DFT results

| compound | symmetry | functional | states at the Fermi level [per eV per atom] |
|---|---|---|---|
| Rh₇ScCa₂As₃ | I-4m2 | r2SCAN | 0.73 |